DFT results

Task: estimate the HSE06-D3(BJ)//r2SCAN+rVV10 with a ωB97M-V cluster correction result for the etch step I(g) → I (on its neighbour Ge), with the surface's Ge-Ge (the named bond) parted, which frees GeI3 (the first reaction of I• near the Ge-Ge back bond of (*Ge)GeI3) on Ge(111):H with one H per top Ge (in-plane supercell area: 1.25 nm2) (remark: r2SCAN+rVV10 missed its lab check on barriers; a barrierless path may exist; a lower path may exist; another bond may react more easily; semilocal DFT tends to lower or remove radicals' barriers).
Answer: activation barrier (from the adsorbed state) 1.00 eV and reverse barrier 1.43 eV

Task: estimate the HSE06-D3(BJ)//r2SCAN+rVV10 result for the etch step (*O)2SiF2 + HF(g) → (*O)SiF3 + *OH (HF breaking the Si-O back bond, with a neighbouring group of the surface as the proton's relay; once the site has reacted with 1 HF) on amorphous SiO2 with 1.4 free OH per nm² (at the Si that starts bonded to F at 1.58, F at 1.58, O at 1.59 and O at 1.61 Å, whose 1.61 Å bond breaks, 1.45 nm² cell) (remark: r2SCAN+rVV10 missed its lab check on barriers; a higher saddle may lie on the way; one patch of a glass that a learned potential made; one site of one small amorphous model; other bonds change too; the surface is metastable, as it has a lower form).
Answer: activation barrier (from the adsorbed state) 1.30 eV, transition-state energy (relative to the separated reactants) 0.86 eV, reverse barrier 1.69 eV and overall barrier (largest rise from any state to a later one) 1.30 eV